We ran HSE06 ΔSCF on r2SCAN+rVV10 geometries on a Si atom (in Cl2Si; bonded to 2 Cl, and to 2 Ge of the surface) of the adsorbed product of the step SiCl3* → SiCl2* + Cl* (earlier: Si2Cl6 dissociates at its bond to SiCl3; SiCl3 = trichlorosilyl) on p(2×2) asymmetric-dimer reconstruction of clean Ge(100) (adsorbed at an areal density of 0.78/nm²) (remark: not checked against measurements; the product may have lower forms) and found that its core-level Si 2p3/2 binding-energy shift (relative to Si bonded to 3 Cl and Si in gaseous Si2Cl6) is -3.34 eV.
We ran PBEsol ΔSCF on r2SCAN+rVV10 geometries on a Si atom (bonded to 4 F, and to N of the surface) of intact adsorbed SiF4 on bare (10-10) face of GaN (adsorbed at an areal density of 1.01/nm²) (remark: not checked against measurements; partly dissociated, with a bond stretched by over 18%) and found that its core-level Si 2p3/2 binding-energy shift (relative to Si bonded to 4 F in gaseous SiF4) is -3.23 eV.
We ran HSE06 ΔSCF on r2SCAN+rVV10 geometries on a Si atom (in C3H9Si; bonded to 3 C, and to F of the surface) of reacted SiMe3Cl (split into C3H9FSi (with F from the slab, with no bond to the surface) and Cl (on Zn)) on fluorinated wurtzite ZnO(0001), with 5.6 bridging F per nm² (adsorbed at an areal density of 0.92/nm²) (remark: not checked against measurements; the slab has an unscreened polarization field; other products may be lower) and found that its core-level Si 2p3/2 binding-energy shift (relative to Si bonded to 3 C and Cl in gaseous SiMe3Cl) is 0.21 eV.
When a Si atom (in C5H16NSi2; bonded to N and 3 C) of reacted SiMe3(NHSiMe3) (split into C5H16NSi2 (on Pt) and CH3 (on Pt)) on clean Pt(111) surface (adsorbed at an areal density of 0.94/nm²) is calculated with RPBE ΔSCF on r2SCAN+rVV10 geometries (remark: not checked against measurements; other products may be lower), the core-level Si 2p3/2 binding-energy shift (relative to Si bonded to N and 3 C in gaseous SiMe3(NHSiMe3), after adding the adsorbate-free surface's work function) is 0.21 eV.
We ran PBEsol ΔSCF on r2SCAN+rVV10 geometries on a Si atom (bonded to 4 H, and to 3 Ru of the surface) of intact adsorbed SiH3 on H_fcc/Ru(0001) at θ_H = 1 (adsorbed at an areal density of 0.99/nm²) (remark: not checked against measurements; a bond of the surface opens) and found that its core-level Si 2p3/2 binding-energy shift (relative to Si bonded to 4 H in gaseous SiH4, after adding the adsorbate-free surface's work function) is -2.08 eV.
When a Si atom (in Cl4Si2; bonded to 2 Cl and Si, and to O of the surface; one of 2 alike) of reacted Si2Cl6 (split into Cl4Si2 (on Cu and O) and 2 × Cl (on Cu)) on bare (111) face of Cu2O (adsorbed at an areal density of 0.81/nm²) is calculated with PBEsol ΔSCF on r2SCAN+rVV10 geometries (remark: not checked against measurements; another termination may be more stable; the surface is metastable, as it has a lower form; other products may be lower; less sure, as electrons probably drifted into a level that the hole pulls down), the core-level Si 2p3/2 binding-energy shift (relative to Si bonded to 3 Cl and Si in gaseous Si2Cl6) is -2.04 eV.
We ran PBEsol ΔSCF on r2SCAN+rVV10 geometries on a Si atom (bonded to 4 O) of intact adsorbed Si(OEt)4 on clean Al(111) surface (adsorbed at an areal density of 0.91/nm²) (remark: not checked against measurements; the hole is probably overscreened in this small cell) and found that its core-level Si 2p3/2 binding-energy shift (relative to Si bonded to 4 O in gaseous Si(OEt)4, after adding the adsorbate-free surface's work function) is 0.25 eV.
We ran HSE06 ΔSCF on r2SCAN+rVV10 geometries on a Si atom (bonded to 3 H and Cl, and to O of the surface) of intact adsorbed SiH3Cl on amorphous HfO2 with a surface OH density of 6.7 nm⁻² (adsorbed at an areal density of 0.84/nm²) (remark: not checked against measurements; one small patch, and a learned potential made the glass; at best metastable, as a reacted form is lower) and found that its core-level Si 2p3/2 binding-energy shift (relative to Si bonded to 3 H and Cl in gaseous SiH3Cl) is -2.28 eV.
When a Si atom (bonded to 4 O, and to N of the surface) of intact adsorbed Si(OEt)4 on bare (100) face of TiN (adsorbed at an areal density of 0.86/nm²) is calculated with PBEsol ΔSCF on r2SCAN+rVV10 geometries (remark: not checked against measurements; the hole is probably overscreened in this small cell), the core-level Si 2p3/2 binding-energy shift (relative to Si bonded to 4 O in gaseous Si(OEt)4, after adding the adsorbate-free surface's work function) is -1.63 eV.
When a Si atom (bonded to 4 O, and to O of the surface) of intact adsorbed Si(OEt)4 on hydroxylated monoclinic ZrO2(-111), with 4.5 bridging OH per nm² (coverage 0.75 per nm²) is calculated with HSE06 ΔSCF on r2SCAN+rVV10 geometries (remark: not checked against measurements; a bond of the surface opens), the core-level Si 2p3/2 binding-energy shift (relative to Si bonded to 4 O in gaseous Si(OEt)4) is 0.18 eV.
We ran r2SCAN ΔSCF on r2SCAN+rVV10 geometries on a Si atom (in Cl2HSi; bonded to H and 2 Cl, and to O of the surface) of reacted SiHCl3 (split into Cl2HSi (on O) and Cl (on La)) on hydroxylated hexagonal La2O3(0001), with 10.0 OH per nm² (coverage 0.83 per nm²) (remark: not checked against measurements; one of several forms of this termination; the surface is metastable, as it has a lower form; other products may be lower; a little less sure, as it converged slowly) and found that its core-level Si 2p3/2 binding-energy shift (relative to Si bonded to H and 3 Cl in gaseous SiHCl3) is -3.15 eV and its final-state (screening) part of the Si 2p3/2 shift (relative to Si bonded to H and 3 Cl in gaseous SiHCl3) is -1.04 eV.
We ran RPBE ΔSCF on r2SCAN+rVV10 geometries on a Si atom (bonded to 3 O and C) of intact adsorbed SiMe(OMe)3 on clean Cu(111) surface (adsorbed at an areal density of 1.14/nm²) (remark: not checked against measurements; the hole is probably overscreened in this small cell) and found that its core-level Si 2p3/2 binding-energy shift (relative to Si bonded to 3 O and C in gaseous SiMe(OMe)3, after adding the adsorbate-free surface's work function) is 0.09 eV.
We ran PBEsol ΔSCF on r2SCAN+rVV10 geometries on a Si atom (in C6H18SbSi2Sn; bonded to 3 C and Sb; one of 2 alike) of the adsorbed product of the step O-SnCl* + Sb(SiMe3)3 → O-Sn(Sb(SiMe3)2)* + SiMe3Cl (earlier: SnCl2 binds at O-H and loses Cl as HCl) on (101) face of alpha-cristobalite SiO2 carrying 4.9 hydroxyls per square nanometre as single silanols (adsorbed at an areal density of 0.61/nm²) (remark: not checked against measurements; the product may have lower forms; less sure, as electrons probably drifted into a level that the hole pulls down) and found that its core-level Si 2p3/2 binding-energy shift (relative to Si bonded to 3 C and Sb in gaseous Sb(SiMe3)3) is -0.16 eV.
We ran RPBE ΔSCF on r2SCAN+rVV10 geometries on a Si atom (bonded to 3 H and N, and to 2 Mo of the surface) of intact adsorbed SiH3(NEt2) on clean Mo(110) surface (adsorbed at an areal density of 0.89/nm²) (remark: not checked against measurements; at best metastable, as a reacted form is lower) and found that its core-level Si 2p3/2 binding-energy shift (relative to Si bonded to 3 H and N in gaseous SiH3(NEt2), after adding the adsorbate-free surface's work function) is -1.71 eV.
When a Si atom (in a molecule with no bond to the surface; bonded to O and 3 C) of intact adsorbed SiMe3(OMe) on Si(100)-(2×1), with one OH and one H on each dimer, and every OH on the same side of the row (coverage 0.85 per nm²) is calculated with HSE06 ΔSCF on r2SCAN+rVV10 geometries (remark: not checked against measurements; the surface is metastable, as it has a lower form), the core-level Si 2p3/2 binding-energy shift (relative to Si bonded to O and 3 C in gaseous SiMe3(OMe)) is -0.10 eV.
We ran PBEsol ΔSCF on r2SCAN+rVV10 geometries on a surface Si atom (bonded to 4 Ni and Si, and to C of the adsorbate; 0.1 Å above the adsorbate-free surface's top heavy atom) beside adsorbed MgCp2 (with a ligand detached from its metal) on bare NiSi(010), in the setting Pnma, whose b is the shortest axis (coverage 0.89 per nm²) (remark: its lab check passed, but had no case like this; the thin slab distorts; the surface is metastable, as it has a lower form; partly dissociated, with a bond stretched by over 18%; at best metastable, as a reacted form is lower) and found that its core-level Si 2p3/2 binding-energy shift (relative to the substrate's own line) is 0.03 eV.